- amorphous indium gallium oxide with an atomic In:Ga ratio of 3:1, 13 O atoms (those within 4 Å of the defect) at an O vacancy (charge 0; the missing O was bonded to 3 In and 1 Ga; nearest metals In at 1.7 Å, In at 2.0 Å, Ga at 2.4 Å, In at 2.7 Å and In at 3.6 Å): r²SCAN (remark: not checked against measurements; a learned potential made the glass) average initial-state O 1s core-level binding energy shift relative to the same atoms in the defect-free structure 0.02 eV
- amorphous oxide with a metal composition of In:Ga:Zn = 1:4:1, 13 non-hydroxyl O atoms (those within 4 Å of the defect) at interstitial H (charge +1; as a hydroxyl; nearest metals Ga at 2.4 Å, Zn at 2.5 Å, Ga at 3.1 Å, Ga at 3.2 Å and Ga at 3.3 Å): r²SCAN (remark: not checked against measurements; a learned potential made the glass; includes a lasting rearrangement of the glass; without the cell's charged background, about 0.2 eV higher per unit of positive charge) average initial-state O 1s core-level binding energy shift relative to the same atoms in the defect-free structure 0.12 eV
- low-density amorphous structure of InGaZnO$_4$ at 5.53 grams per cubic centimetre, 19 O atoms (those within 4 Å of the defect) at an O vacancy with one H 3.2 Å away (charge -1; as H on metal; the missing O was bonded to 3 In and 1 Ga; the metals nearest to the vacant site are Zn at 1.4 Å, In at 1.8 Å, In at 2.3 Å, Ga at 3.0 Å and Ga at 3.5 Å): r²SCAN (remark: not checked against measurements; a learned potential made the glass; metals trap two of the electrons, and in HSE06 such forms are almost never as stable as charge +1; includes a lasting rearrangement of the glass; without the cell's charged background, about 0.2 eV higher per unit of positive charge) average initial-state O 1s core-level binding energy shift relative to the same atoms in the defect-free structure -0.01 eV
- amorphous HfO2 on amorphous InGaZnO4, model's 4 O atoms bonded to two Hf and one Ga in the amorphous HfO2 in a stack: PBEsol on HSE06 geometries (remark: atoms' shifts narrowly missed their lab check; one small model of the interface) mean initial-state O 1s binding energy shift relative to the average in the amorphous HfO$_2$ interior 0.37 eV, lowest initial-state O 1s BE shift with respect to the average line position inside the a-HfO$_2$ 0.10 eV, maximum initial-state O 1s XPS chemical shift, measured from the mean peak position inside the amorphous HfO$_2$ 0.80 eV
- amorphous indium zinc oxide with an atomic In:Zn ratio of 1:1, 11 non-hydroxyl O atoms (those within 4 Å of the defect) at interstitial H (charge -1; as a hydroxyl; nearest metals In at 2.5 Å, In at 2.5 Å, In at 2.7 Å, Zn at 2.8 Å and In at 2.9 Å): r²SCAN (remark: not checked against measurements; a learned potential made the glass; it may ionize in a larger cell; metals trap two of the electrons, and in HSE06 such forms are almost never as stable as charge +1; without the cell's charged background, about 0.2 eV higher per unit of positive charge) average initial-state O 1s core-level binding energy shift relative to the same atoms in the defect-free structure 0.03 eV
- amorphous indium gallium oxide with an atomic In:Ga ratio of 1:1, 11 O atoms (those within 4 Å of the defect) at an O vacancy holding one H (charge -1; as H on metal; the missing O was bonded to 2 In and 1 Ga; nearest metals Ga at 1.9 Å, In at 2.3 Å, In at 2.5 Å, In at 3.6 Å and Ga at 3.7 Å): r²SCAN (remark: not checked against measurements; a learned potential made the glass; it may ionize in a larger cell; metals trap two of the electrons, and in HSE06 such forms are almost never as stable as charge +1; without the cell's charged background, about 0.2 eV higher per unit of positive charge) average initial-state O 1s core-level binding energy shift relative to the same atoms in the defect-free structure -0.10 eV
- amorphous indium zinc oxide with an atomic In:Zn ratio of 5:1, 11 non-hydroxyl O atoms (those within 4 Å of the defect) at interstitial H (charge +1; as a hydroxyl; nearest metals Zn at 2.3 Å, Zn at 2.3 Å, In at 2.5 Å, In at 2.6 Å and In at 2.7 Å): r²SCAN (remark: not checked against measurements; a learned potential made the glass; without the cell's charged background, about 0.2 eV higher per unit of positive charge) average initial-state O 1s core-level binding energy shift relative to the same atoms in the defect-free structure 0.12 eV
- amorphous indium gallium oxide with an atomic In:Ga ratio of 1:5, 14 O atoms (those within 4 Å of the defect) at an O vacancy (charge 0; the missing O was bonded to 2 In and 2 Ga; nearest metals Ga at 1.0 Å, Ga at 2.2 Å, In at 2.2 Å, In at 2.8 Å and Ga at 3.2 Å): r²SCAN (remark: not checked against measurements; a learned potential made the glass) average initial-state O 1s core-level binding energy shift relative to the same atoms in the defect-free structure 0.00 eV
- amorphous gallium zinc oxide with an atomic Ga:Zn ratio of 1:1, 12 O atoms (those within 4 Å of the defect) at an O vacancy holding one H (charge +1; as H on metal; the missing O was bonded to 2 Ga and 1 Zn; nearest metals Ga at 1.8 Å, Zn at 2.1 Å, Ga at 2.8 Å, Zn at 2.9 Å and Ga at 3.2 Å): r²SCAN (remark: not checked against measurements; a learned potential made the glass; without the cell's charged background, about 0.2 eV higher per unit of positive charge) average initial-state O 1s core-level binding energy shift relative to the same atoms in the defect-free structure 0.06 eV
- amorphous In-Zn oxide (In:Zn = 1:2), 13 O atoms (those within 4 Å of the defect) at interstitial H (charge -1; as H on metal; nearest metals Zn at 1.7 Å, Zn at 2.0 Å, In at 2.0 Å, In at 2.8 Å and Zn at 3.3 Å): r²SCAN (remark: not checked against measurements; a learned potential made the glass; it may ionize in a larger cell; usually not the lowest form at this charge; without the cell's charged background, about 0.2 eV higher per unit of positive charge) average initial-state O 1s core-level binding energy shift relative to the same atoms in the defect-free structure -0.23 eV
- amorphous indium zinc oxide with an atomic In:Zn ratio of 2:1, 11 non-hydroxyl O atoms (those within 4 Å of the defect) at interstitial H (charge +1; as a hydroxyl; nearest metals Zn at 2.3 Å, Zn at 2.4 Å, In at 2.7 Å, Zn at 2.9 Å and In at 2.9 Å): r²SCAN (remark: not checked against measurements; a learned potential made the glass; without the cell's charged background, about 0.2 eV higher per unit of positive charge) average initial-state O 1s core-level binding energy shift relative to the same atoms in the defect-free structure 0.07 eV
- amorphous oxide with a metal composition of In:Ga:Zn = 1:3:6, 11 O atoms (those within 4 Å of the defect) at an O vacancy (charge +2; the missing O was bonded to 1 Ga and 3 Zn; nearest metals Zn at 2.0 Å, Zn at 2.1 Å, Zn at 2.1 Å, Ga at 2.5 Å and Zn at 3.2 Å): r²SCAN (remark: not checked against measurements; a learned potential made the glass; without the cell's charged background, about 0.2 eV higher per unit of positive charge) average initial-state O 1s core-level binding energy shift relative to the same atoms in the defect-free structure 0.14 eV
- amorphous In-Ga-Zn oxide (In:Ga:Zn = 2:1:2), 12 O atoms (those within 4 Å of the defect) at an O vacancy holding one H (charge +1; as H on metal; the missing O was bonded to 1 In, 1 Ga and 1 Zn; nearest metals Ga at 1.9 Å, Zn at 2.2 Å, Zn at 2.7 Å, In at 3.0 Å and Ga at 3.7 Å): r²SCAN (remark: not checked against measurements; a learned potential made the glass; without the cell's charged background, about 0.2 eV higher per unit of positive charge) average initial-state O 1s core-level binding energy shift relative to the same atoms in the defect-free structure 0.08 eV
- amorphous oxide with a metal composition of In:Ga:Zn = 2:3:1, 12 non-hydroxyl O atoms (those within 4 Å of the defect) at interstitial H (charge +1; as a hydroxyl; nearest metals Ga at 2.4 Å, Ga at 2.5 Å, Ga at 2.9 Å, Ga at 2.9 Å and In at 3.4 Å): r²SCAN (remark: not checked against measurements; a learned potential made the glass; without the cell's charged background, about 0.2 eV higher per unit of positive charge) average initial-state O 1s core-level binding energy shift relative to the same atoms in the defect-free structure 0.11 eV
- amorphous Ga-Zn oxide (Ga:Zn = 2:1), 13 non-hydroxyl O atoms (those within 4 Å of the defect) at interstitial H (charge -1; as a hydroxyl; nearest metals Ga at 2.4 Å, Zn at 2.5 Å, Zn at 2.6 Å, Zn at 2.6 Å and Ga at 2.7 Å): r²SCAN (remark: not checked against measurements; a learned potential made the glass; metals trap two of the electrons; includes a lasting rearrangement of the glass; without the cell's charged background, about 0.2 eV higher per unit of positive charge) average initial-state O 1s core-level binding energy shift relative to the same atoms in the defect-free structure 0.18 eV
- Ga$_2$O$_3$ (amorphous), 14 non-hydroxyl O atoms (those within 4 Å of the defect) at interstitial H (charge -1; as a hydroxyl; nearest metals Ga at 2.3 Å, Ga at 2.3 Å, Ga at 2.4 Å, Ga at 2.5 Å and Ga at 2.9 Å): r²SCAN (remark: not checked against measurements; a learned potential made the glass; metals trap two of the electrons; includes a lasting rearrangement of the glass; without the cell's charged background, about 0.2 eV higher per unit of positive charge) average initial-state O 1s core-level binding energy shift relative to the same atoms in the defect-free structure 0.04 eV